According to harmonic transition-state theory on RPBE//rev-vdW-DF2, *CH₃C(C)CHC(CH₃)CH₂O → *CH₃C(C)CHC(CH₃)CHO + *H over Ru(10-11) has a log10 k_fwd (s⁻¹) at 200 °C of 8.8, a log10 k_fwd (s⁻¹) at 300 °C of 9.7, a log10 k_fwd (s⁻¹) at 400 °C of 10.3 and a log₁₀(k_−1/s⁻¹), reverse step, per site with θ = 1 for each reacting adsorbate, T = 300 °C of 2.0.

At the harmonic transition-state theory on r2SCAN+rVV10//rev-vdW-DF2 level, CHOH* dissociation to COH* + H* on the TiN(100) surface exposing both N and Ti (remark: the same calculation in rev-vdW-DF2 missed its lab check on barriers) shows a log10 k_fwd (s⁻¹) at 200 °C of 1.3, a log10 k_fwd (s⁻¹) at 300 °C of 3.5, a log10 k_fwd (s⁻¹) at 400 °C of 5.0 and a log₁₀(k_−1/s⁻¹), reverse step, per site with θ = 1 for each reacting adsorbate, T = 300 °C of 10.0.

At the harmonic transition-state theory on r2SCAN+rVV10//rev-vdW-DF2 level, SiF₃I(ads) → SiF₃(ads) + I(ads) on Si-terminated tetragonal MoSi₂(112) (remark: the same calculation in rev-vdW-DF2 missed its lab check on barriers) shows a log10 k_fwd (s⁻¹) at 200 °C of 8.3, a log10 k_fwd (s⁻¹) at 300 °C of 9.0, a log10 k_fwd (s⁻¹) at 400 °C of 9.5, a log₁₀(k_−1/s⁻¹), reverse step, per site with θ = 1 for each reacting adsorbate, T = 300 °C of -4.2 and a log10 of the fraction of gas-phase collisions with the surface that lead to reaction at 300 °C of -4.1.

According to harmonic transition-state theory on optB88-vdW//rev-vdW-DF2, the reaction CCCH2O* → CCCHO* + H* on Cu(111) (remark: the same calculation in rev-vdW-DF2 missed its lab check on barriers) has a log10 k_fwd (s⁻¹) at 200 °C of 2.6, a log10 k_fwd (s⁻¹) at 300 °C of 4.4, a log10 k_fwd (s⁻¹) at 400 °C of 5.8 and a log₁₀(k_−1/s⁻¹), reverse step, per site with θ = 1 for each reacting adsorbate, T = 300 °C of 4.4.

According to harmonic transition-state theory on r2SCAN+rVV10//rev-vdW-DF2, the reaction Ni(dmap)2* → Ni(dmap)* + dmap* on Ni(111) (dmap: 1-dimethylamino-2-propoxide) (remark: the same calculation in rev-vdW-DF2 missed its lab check on barriers; DFT didn't follow the whole path) has a log10 k_fwd (s⁻¹) at 200 °C of 5.4, a log10 k_fwd (s⁻¹) at 300 °C of 6.7, a log10 k_fwd (s⁻¹) at 400 °C of 7.7, a log₁₀(k_−1/s⁻¹), reverse step, per site with θ = 1 for each reacting adsorbate, T = 300 °C of 1.8 and a log10 of the fraction of gas-phase collisions with the surface that lead to reaction at 300 °C of 0.0.

At the harmonic transition-state theory on optB88-vdW//rev-vdW-DF2 level, CH₂CHCH* dissociation to CHCHCH* + H* on the RhAl(110) surface exposing both Al and Rh (remark: the same calculation in rev-vdW-DF2 missed its lab check on barriers) shows a log10 k_fwd (s⁻¹) at 200 °C of 8.0, a log10 k_fwd (s⁻¹) at 300 °C of 8.8, a log10 k_fwd (s⁻¹) at 400 °C of 9.5 and a log₁₀(k_−1/s⁻¹), reverse step, per site with θ = 1 for each reacting adsorbate, T = 300 °C of 8.9.

At the harmonic transition-state theory on r2SCAN+rVV10//rev-vdW-DF2 level, the surface reaction MoO₂I₂* + Zn* ⟶ MoO₂I* + ZnI* on the Mo(110) slab (remark: the same calculation in rev-vdW-DF2 missed its lab check on barriers; the barrier may be too low, as DFT didn't follow the whole path) shows a lg(k_f/s⁻¹) at 200 °C, site-normalised, unit coverages of 1.3, a lg(k_f/s⁻¹) at 300 °C, site-normalised, unit coverages of 3.3 and a lg(k_f/s⁻¹) at 400 °C, site-normalised, unit coverages of 4.7.

At the harmonic transition-state theory on r2SCAN+rVV10//rev-vdW-DF2 level, MoO₂(NH₂)Br(ad) → MoO₂(NH)Br(ad) + H(ad) on β-Mo₂N(001) (Mo/N-terminated) (remark: the same calculation in rev-vdW-DF2 missed its lab check on barriers) shows a log10 k_fwd (s⁻¹) at 200 °C of -2.1, a log10 k_fwd (s⁻¹) at 300 °C of 0.6 and a log10 k_fwd (s⁻¹) at 400 °C of 2.5.

According to harmonic transition-state theory on RPBE//rev-vdW-DF2, the TiSi(210) surface reaction Si₃H₈* → SiH₃SiH₂SiH₂* + H* (Si-terminated slab, cell edges b < c < a) (remark: an adsorbate has partly split; it probably has a faster way to split) has a log10 k_fwd (s⁻¹) at 200 °C of 10.5, a log10 k_fwd (s⁻¹) at 300 °C of 10.8, a log10 k_fwd (s⁻¹) at 400 °C of 11.1 and a log₁₀(k_−1/s⁻¹), reverse step, per site with θ = 1 for each reacting adsorbate, T = 300 °C of 9.0.

According to harmonic transition-state theory on rev-vdW-DF2, the reaction Ni(tmeda)(CH3)Cl* + H* → Ni(tmeda)Cl* + CH4* on Al/Ni-terminated NiAl(110) (tmeda: tetramethylethylenediamine) (remark: this method missed its lab check on barriers; a bond is so stretched that an adsorbate may be little more than its pieces; a lower minimum lies just before the saddle) has a lg(k_f/s⁻¹) at 200 °C, site-normalised, unit coverages of 13.0, a lg(k_f/s⁻¹) at 300 °C, site-normalised, unit coverages of 13.1 and a lg(k_f/s⁻¹) at 400 °C, site-normalised, unit coverages of 13.1.

According to harmonic transition-state theory on rev-vdW-DF2, the reaction CCHC(CHC)CHC* → CCHCCHC* + CHC* on Co(0001) (remark: this method missed its lab check on barriers) has a log10 k_fwd (s⁻¹) at 200 °C of 2.2, a log10 k_fwd (s⁻¹) at 300 °C of 4.2, a log10 k_fwd (s⁻¹) at 400 °C of 5.6 and a log₁₀(k_−1/s⁻¹), reverse step, per site with θ = 1 for each reacting adsorbate, T = 300 °C of 4.8.

According to harmonic transition-state theory on r2SCAN+rVV10//rev-vdW-DF2, the reaction cyclo[C(CCH)CCHCHCH]* → cyclo[C(CC)CCHCHCH]* + H* on Al/Ir-terminated IrAl(110) (remark: the same calculation in rev-vdW-DF2 missed its lab check on barriers) has a log10 k_fwd (s⁻¹) at 200 °C of 0.1, a log10 k_fwd (s⁻¹) at 300 °C of 2.4, a log10 k_fwd (s⁻¹) at 400 °C of 4.1 and a log₁₀(k_−1/s⁻¹), reverse step, per site with θ = 1 for each reacting adsorbate, T = 300 °C of 3.5.

At the harmonic transition-state theory on r2SCAN+rVV10//rev-vdW-DF2 level, WI₄(ads) → WI₃(ads) + I(ads) on Si-terminated tetragonal WSi₂(112) (remark: the same calculation in rev-vdW-DF2 missed its lab check on barriers; the surface itself rearranges) shows a log10 k_fwd (s⁻¹) at 200 °C of 11.6, a log10 k_fwd (s⁻¹) at 300 °C of 11.7, a log10 k_fwd (s⁻¹) at 400 °C of 11.8 and a log₁₀(k_−1/s⁻¹), reverse step, per site with θ = 1 for each reacting adsorbate, T = 300 °C of -5.9.

According to harmonic transition-state theory on r2SCAN+rVV10//rev-vdW-DF2, *SiHF₂ → *SiF₂ + *H over Ir(211) (remark: the same calculation in rev-vdW-DF2 missed its lab check on barriers; the saddle is mainly another motion than the bond's breaking) has a log10 k_fwd (s⁻¹) at 200 °C of 11.6, a log10 k_fwd (s⁻¹) at 300 °C of 11.7, a log10 k_fwd (s⁻¹) at 400 °C of 11.8 and a log₁₀(k_−1/s⁻¹), reverse step, per site with θ = 1 for each reacting adsorbate, T = 300 °C of -1.4.

At the harmonic transition-state theory on r2SCAN+rVV10//rev-vdW-DF2 level, the reaction Al(acac)Cl2* → AlCl2* + acac* on Al-terminated θ-CuAl2(001) (acac: acetylacetonate) (remark: the same calculation in rev-vdW-DF2 missed its lab check on barriers; an adsorbate has partly split; DFT didn't follow the whole path) shows a log10 k_fwd (s⁻¹) at 200 °C of 2.9, a log10 k_fwd (s⁻¹) at 300 °C of 4.8 and a log10 k_fwd (s⁻¹) at 400 °C of 6.1.

According to harmonic transition-state theory on RPBE//rev-vdW-DF2, Rh(CH₃C(O)CHC(CH₂)O)(acac)(ads) → Rh(acac)(ads) + CH₃C(O)CHC(CH₂)O(ads) on Rh(111) (acac: acetylacetonate) (remark: DFT didn't follow the whole path) has a log10 k_fwd (s⁻¹) at 200 °C of 2.7, a log10 k_fwd (s⁻¹) at 300 °C of 4.6, a log10 k_fwd (s⁻¹) at 400 °C of 6.0 and a log₁₀(k_−1/s⁻¹), reverse step, per site with θ = 1 for each reacting adsorbate, T = 300 °C of 4.6.

According to harmonic transition-state theory on r2SCAN+rVV10//rev-vdW-DF2, the reaction AlH2(Me-amd)* → AlH(Me-amd)* + H* on Al-terminated RuAl(100) (Me-amd: N,N'-dimethylacetamidinate) (remark: the same calculation in rev-vdW-DF2 missed its lab check on barriers) has a log10 k_fwd (s⁻¹) at 200 °C of -0.5, a log10 k_fwd (s⁻¹) at 300 °C of 2.0, a log10 k_fwd (s⁻¹) at 400 °C of 3.7, a log₁₀(k_−1/s⁻¹), reverse step, per site with θ = 1 for each reacting adsorbate, T = 300 °C of 9.8 and a log10 of the fraction of gas-phase collisions with the surface that lead to reaction at 300 °C of 0.0.

According to harmonic transition-state theory on r2SCAN+rVV10//rev-vdW-DF2, the reaction Al(CH3CH(CH2)CH3)3Cl* + TiCl3* → Al(CH3CH(CH2)CH3)2Cl* + Ti(CH3CH(CH2)CH3)Cl3* on Al-terminated γ-TiAl(110) (remark: the same calculation in rev-vdW-DF2 missed its lab check on barriers; the energy of spin polarization is rev-vdW-DF2's; the slab's lower magnetic state isn't used) has a lg(k_f/s⁻¹) at 200 °C, site-normalised, unit coverages of 5.6, a lg(k_f/s⁻¹) at 300 °C, site-normalised, unit coverages of 6.8 and a lg(k_f/s⁻¹) at 400 °C, site-normalised, unit coverages of 7.6.

At the harmonic transition-state theory on optB88-vdW//rev-vdW-DF2 level, the reaction AlH3* + ScCl3* → AlH3Cl* + ScCl2* on Al/Sc-terminated Al3Sc(111) (remark: the same calculation in rev-vdW-DF2 missed its lab check on barriers; the saddle is only one stage's, and another may be higher; DFT didn't follow the whole path) shows a lg(k_f/s⁻¹) at 200 °C, site-normalised, unit coverages of 2.2, a lg(k_f/s⁻¹) at 300 °C, site-normalised, unit coverages of 4.3 and a lg(k_f/s⁻¹) at 400 °C, site-normalised, unit coverages of 5.7.

According to harmonic transition-state theory on RPBE//rev-vdW-DF2, the reaction Al(CH3)3F* + TaF4* → Al(CH3)2F* + Ta(CH3)F4* on Al-terminated Al3Ta(110) (remark: the saddle is only one stage's, and another may be higher; DFT didn't follow the whole path) has a lg(k_f/s⁻¹) at 200 °C, site-normalised, unit coverages of 4.3, a lg(k_f/s⁻¹) at 300 °C, site-normalised, unit coverages of 5.6, a lg(k_f/s⁻¹) at 400 °C, site-normalised, unit coverages of 6.5 and a log₁₀(k_−1/s⁻¹), reverse step, per site with θ = 1 for each reacting adsorbate, T = 300 °C of 8.0.

According to harmonic transition-state theory on optB88-vdW//rev-vdW-DF2, the reaction Ti(CH3CH(CH2)CH3)Br3* → TiBr3* + CH3CH(CH2)CH3* on Al-terminated Al3Ti(110) (remark: the same calculation in rev-vdW-DF2 missed its lab check on barriers) has a log10 k_fwd (s⁻¹) at 200 °C of 8.6, a log10 k_fwd (s⁻¹) at 300 °C of 9.3 and a log10 k_fwd (s⁻¹) at 400 °C of 9.9.

At the harmonic transition-state theory on optB88-vdW//rev-vdW-DF2 level, the reaction CH2NH* → CH2N* + H* on Si-terminated ZrSi2(021) (axes c < a < b) (remark: the same calculation in rev-vdW-DF2 missed its lab check on barriers) shows a log10 k_fwd (s⁻¹) at 200 °C of 2.8, a log10 k_fwd (s⁻¹) at 300 °C of 4.7, a log10 k_fwd (s⁻¹) at 400 °C of 6.0, a log₁₀(k_−1/s⁻¹), reverse step, per site with θ = 1 for each reacting adsorbate, T = 300 °C of -0.4 and a log10 of the fraction of gas-phase collisions with the surface that lead to reaction at 300 °C of 0.0.

At the harmonic transition-state theory on RPBE//rev-vdW-DF2 level, the reaction HMe-amd* → Me-amd* + H* on Si-terminated NiSi2(111) (HMe-amd: N,N'-dimethylacetamidine, Me-amd: N,N'-dimethylacetamidinate) shows a log10 k_fwd (s⁻¹) at 200 °C of 5.5, a log10 k_fwd (s⁻¹) at 300 °C of 6.8, a log10 k_fwd (s⁻¹) at 400 °C of 7.7, a log₁₀(k_−1/s⁻¹), reverse step, per site with θ = 1 for each reacting adsorbate, T = 300 °C of 4.9 and a log10 of the fraction of gas-phase collisions with the surface that lead to reaction at 300 °C of -8.2.

At the harmonic transition-state theory on r2SCAN+rVV10//rev-vdW-DF2 level, the reaction SiBr3I* → SiBr3* + I* on Si-terminated TaSi2(10-12) (remark: the same calculation in rev-vdW-DF2 missed its lab check on barriers) shows a log10 k_fwd (s⁻¹) at 200 °C of 10.0, a log10 k_fwd (s⁻¹) at 300 °C of 10.4, a log10 k_fwd (s⁻¹) at 400 °C of 10.7 and a log10 of the fraction of gas-phase collisions with the surface that lead to reaction at 300 °C of -2.3.

At the harmonic transition-state theory on RPBE//rev-vdW-DF2 level, CCNH* dissociation to CCN* + H* on the NiSi(111) surface exposing both Ni and Si shows a log10 k_fwd (s⁻¹) at 200 °C of 0.2, a log10 k_fwd (s⁻¹) at 300 °C of 2.5, a log10 k_fwd (s⁻¹) at 400 °C of 4.2 and a log₁₀(k_−1/s⁻¹), reverse step, per site with θ = 1 for each reacting adsorbate, T = 300 °C of 0.1.

According to harmonic transition-state theory on rev-vdW-DF2, the reaction Ta(N(CH3)2)5(NH)* → Ta(N(CH3)2)5* + NH* on N-terminated ε-TaN(10-11) (remark: this method missed its lab check on barriers) has a log10 k_fwd (s⁻¹) at 200 °C of 8.7, a log10 k_fwd (s⁻¹) at 300 °C of 9.4, a log10 k_fwd (s⁻¹) at 400 °C of 9.9 and a log₁₀(k_−1/s⁻¹), reverse step, per site with θ = 1 for each reacting adsorbate, T = 300 °C of 2.4.

At the harmonic transition-state theory on rev-vdW-DF2 level, the reaction SiH3I* → SiH3* + I* on Si-terminated CoSi2(111) (remark: this method missed its lab check on barriers) shows a log10 k_fwd (s⁻¹) at 200 °C of 6.7, a log10 k_fwd (s⁻¹) at 300 °C of 7.6, a log10 k_fwd (s⁻¹) at 400 °C of 8.2, a log₁₀(k_−1/s⁻¹), reverse step, per site with θ = 1 for each reacting adsorbate, T = 300 °C of -2.7 and a log10 of the fraction of gas-phase collisions with the surface that lead to reaction at 300 °C of -4.9.

According to harmonic transition-state theory on rev-vdW-DF2, the reaction Ir(EtCp)* → Ir(cyclo[C(CHCH3)CHCHCHCH])* + H* on Si-terminated IrSi(011) (axes b < a < c) (remark: this method missed its lab check on barriers; the barrier may be too low, as DFT didn't follow the whole path) has a log10 k_fwd (s⁻¹) at 200 °C of 5.3, a log10 k_fwd (s⁻¹) at 300 °C of 6.6, a log10 k_fwd (s⁻¹) at 400 °C of 7.6 and a log₁₀(k_−1/s⁻¹), reverse step, per site with θ = 1 for each reacting adsorbate, T = 300 °C of 3.8.

At the harmonic transition-state theory on optB88-vdW//rev-vdW-DF2 level, SiF₃N(CH₃)₂_ad → SiF₂N(CH₃)₂_ad + F_ad on TiSi₂(021) (C49 phase, Si termination, axes b > c > a) (remark: the same calculation in rev-vdW-DF2 missed its lab check on barriers; DFT didn't follow the whole path) shows a log10 k_fwd (s⁻¹) at 200 °C of 4.8, a log10 k_fwd (s⁻¹) at 300 °C of 5.8, a log10 k_fwd (s⁻¹) at 400 °C of 6.6, a log₁₀(k_−1/s⁻¹), reverse step, per site with θ = 1 for each reacting adsorbate, T = 300 °C of 5.0 and a log10 of the fraction of gas-phase collisions with the surface that lead to reaction at 300 °C of -6.2.